P21/c monoclinic phase of Hf$_{0.5}$Zr$_{0.5}$O$_2$ with Zn dopants at 3.12% of cation sites and charge-neutralizing O vacancies at 1.56% of sites, ε$_{xx}$ = ε$_{yy}$ = -2% referred to the polar phase's (001) plane, this phase's own lowest-energy orientation, one SQS realization, Zr$_{16}$Hf$_{15}$ZnO$_{63}$ | DFT-PBEsol (remark: not checked against measurements) | ΔE vs. polar Pca21 film -42.6 meV per formula unit
monoclinic (P21/c) HfO2 with Er on 6.25% of the cation sites and compensating vacancies on 1.56% of the O sites, clamped to the polar phase's (001) plane at +2% biaxial strain, in its own lowest orientation, one quasi-random Hf30Er2O63 cell | DFT (LDA) (remark: not checked against measurements) | ΔE vs. polar Pca21 film -72.6 meV per formula unit